Computed values

Mn3Ni5 (Cmmm, No. 65) was studied in r2SCAN, where its mean on site force constant (Mn) equals 160 N/m and its mean on site force constant (Ni) equals 150 N/m.

Within r2SCAN+U and HSE06, MgMn4O8 (Pc, No. 7) is found to have a highest polar longitudinal frequency of 725 cm-1.

Positive charge carriers (holes) in Mg2ZnWN4 (I-42m, No. 121) was studied in HSE06 + spin-orbit coupling, where its Seebeck coefficient at 600 K (doping 1e+18 per cm³) equals 773 μV/K, its Seebeck coefficient at 600 K (doping 1e+19 per cm³) equals 574 μV/K, its Seebeck coefficient at 600 K (doping 1e+20 per cm³) equals 377 μV/K and its Seebeck coefficient at 600 K (doping 1e+21 per cm³) equals 188 μV/K.

Within r2SCAN, alpha-cristobalite SiO2 (P41212) is found to have a rms displacement at 298 K (Si, c) of 0.088 Å, a rms displacement at 298 K (Si, perpendicular to c) of 0.086 Å, a rms displacement at 298 K (O, c) of 0.116 Å and a rms displacement at 298 K (O, perpendicular to c) of 0.130 Å.

Within r2SCAN, Zr2Ga3 (Fdd2, No. 43) is found to have a resistivity at 300 K (a) of 43 μΩ cm, a resistivity at 300 K (b) of 63 μΩ cm and a resistivity at 300 K (c) of 27 μΩ cm.

LiClO4·3H2O (P63mc, No. 186) was studied in r2SCAN+rVV10, where its switching barrier upper bound equals 298 meV/atom, its polar well depth upper bound equals 298 meV/atom, its ideal switching field upper bound equals 209 MV/cm and its non-polar reference's energy above the crystal equals 298 meV/atom.

Within PBEsol + spin-orbit coupling, NiIrZn2 (P4/mmm, No. 123) is found to have a resistivity at 300 K (a) of 5.4 μΩ cm and a resistivity at 300 K (c) of 7.8 μΩ cm.

BiInO3 (Pcca, No. 54) was studied in r2SCAN (remark: has imaginary modes; without LO-TO splitting), where its highest zone-center phonon equals 650 cm⁻¹.

Fe6Si2B (P-62m, No. 189) was studied in r2SCAN, where its mean phonon frequency (Fe) equals 222 cm-1, its mean phonon frequency (Si) equals 337 cm-1 and its mean phonon frequency (B) equals 488 cm-1.

Within r2SCAN, Ba2Mn3Sb2O2 (I4/mmm) (remark: has imaginary modes) is found to have a most imaginary phonon frequency of -179 cm-1.

Within r2SCAN+U, SrLaMnTaO6 (Pc, No. 7) is found to have a nearest neighbours (Ta–O) of 1.97 Å, a nearest neighbours (Mn–O) of 2.17 Å, a nearest neighbours (La–O) of 2.39 Å and a nearest neighbours (Sr–O) of 2.49 Å.

Electrons as charge carriers in Na2Cd3(P2O7)2 (P-1, No. 2) was studied in HSE06 + spin-orbit coupling, where its Seebeck coefficient at 900 K (doping 1e+18 per cm³) equals -540 μV/K, its Seebeck coefficient at 900 K (doping 1e+19 per cm³) equals -343 μV/K and its Seebeck coefficient at 900 K (doping 1e+20 per cm³) equals -160 μV/K.

Within HSE06 + spin-orbit coupling, electrons as charge carriers in BaSrCaMgSi2O8 (P3m1, No. 156) is found to have a Seebeck coefficient at 900 K (doping 1e+18 per cm³) of -534 μV/K, a Seebeck coefficient at 900 K (doping 1e+19 per cm³) of -338 μV/K and a Seebeck coefficient at 900 K (doping 1e+20 per cm³) of -162 μV/K.

K8SnSb4 (Fd-3m, No. 227) was studied in r2SCAN+rVV10, where its rms displacement along one axis at 0 K (K) equals 0.069 Å, its rms displacement along one axis at 0 K (Sn) equals 0.041 Å and its rms displacement along one axis at 0 K (Sb) equals 0.045 Å.

Within r2SCAN + spin-orbit coupling, Zn2Sn2Sb3P (C2, No. 5) (remark: The undoped crystal's own electrons and holes change the coefficient by 10 μV/K or more up to 10¹⁹ per cm³ at 600 K and up to 10¹⁹ at 900 K, and the second set's often at heavier doping and lower temperature too. Those values, of which some even have their sign reversed, hang on the gap, and on giving electrons and holes the same relaxation time. r2SCAN usually makes a gap too narrow. HSE06 gives these bands a gap of 0.55 eV) is found to have a undoped Seebeck coefficient (best conducting, 300 K) of 11 μV/K, a undoped Seebeck coefficient (best conducting, 600 K) of -34 μV/K, a undoped Seebeck coefficient (best conducting, 900 K) of -41 μV/K, a undoped Seebeck coefficient (second, 300 K) of -194 μV/K, a undoped Seebeck coefficient (second, 600 K) of -127 μV/K and a undoped Seebeck coefficient (second, 900 K) of -100 μV/K.

Tl2SnF6 (P-3m1, No. 164) was studied in r2SCAN, where its mean on site force constant (Tl) equals 27 N/m, its mean on site force constant (Sn) equals 553 N/m and its mean on site force constant (F) equals 110 N/m.

CaBiCuS3 (P21/m, No. 11) was studied in r2SCAN + spin-orbit coupling (remark: The undoped crystal's own electrons and holes change the coefficient by 10 μV/K or more up to 10¹⁹ per cm³ at 600 K and up to 10²⁰ at 900 K, and the second set's often at heavier doping and lower temperature too. Those values, of which some even have their sign reversed, hang on the gap, and on giving electrons and holes the same relaxation time. r2SCAN usually makes a gap too narrow. HSE06 gives these bands a gap of 1.22 eV), where its undoped Seebeck coefficient with scattering by density of states (300 K) equals -816 μV/K, its undoped Seebeck coefficient with scattering by density of states (600 K) equals -335 μV/K and its undoped Seebeck coefficient with scattering by density of states (900 K) equals -180 μV/K.

Electrons as charge carriers in hexagonal La(OH)3 (P63/m, No. 176) was studied in HSE06 + spin-orbit coupling, where its Seebeck coefficient at 600 K (doping 1e+18 per cm³) equals -519 μV/K, its Seebeck coefficient at 600 K (doping 1e+19 per cm³) equals -323 μV/K, its Seebeck coefficient at 600 K (doping 1e+20 per cm³) equals -143 μV/K and its Seebeck coefficient at 600 K (doping 1e+21 per cm³) equals -36 μV/K.

Within r2SCAN+rVV10, CsErZnSe3 (Cmcm, No. 63) (at 300 K) is found to have a lattice thermal conductivity within one 100 nm grain (a) of 2.1 W/(m K), a lattice thermal conductivity within one 100 nm grain (b) of 0.52 W/(m K) and a lattice thermal conductivity within one 100 nm grain (c) of 1.2 W/(m K).

SnTaO3 (C2, No. 5) was studied in r2SCAN (remark: may be too low, without LO-TO splitting), where its highest phonon frequency equals 802 cm-1.

Ba2ZnWO6 (Fm-3m) (at 600 K) was studied in r2SCAN, where its cubic forces at classical thermal displacements percent of harmonic equals 22, its four phonon percent of heat carrying phonons scattering equals 19 and its tunnelling percent of conductivity equals 20.

Within r2SCAN, IrSi3P2 (P1, No. 1) (remark: signs depend on the cell's orientation) is found to have a piezoelectric strain coefficient (d21) of 0.5 pC/N, a piezoelectric strain coefficient (d22) of -0.1 pC/N, a piezoelectric strain coefficient (d23) of 0.0 pC/N, a piezoelectric strain coefficient (d24) of 0.1 pC/N, a piezoelectric strain coefficient (d25) of -0.2 pC/N and a piezoelectric strain coefficient (d26) of -0.2 pC/N.

Within r2SCAN, BaLa2Ti3O10 (Cmcm, No. 63) is found to have an electronic permittivity of 4.98, an ionic permittivity of 71.6, a refractive index of 2.23, a birefringence of 0.108, a reflectance below the gap of 0.145 and an electronic polarisability of 29.0 Å³ per formula unit.

ZnInGaTe2Se2 (C2, No. 5) was studied in r2SCAN+rVV10, where its mean on site force constant (Zn) equals 88 N/m, its mean on site force constant (In) equals 128 N/m, its mean on site force constant (Ga) equals 142 N/m, its mean on site force constant (Te) equals 117 N/m and its mean on site force constant (Se) equals 118 N/m.